When TiZrMo2Si2 in I4mm is calculated with GGA-PBEsol, the formation energy from the elements is -0.60 eV per atom. We ran AM05 on orthorhombic Pd$_5$NiGeSi$_2$ in Amm2, orthorhombic (remark: doubtful: it includes the strain energy of another functional's geometry) and found that its formation energy from the elements is -0.67 eV per atom.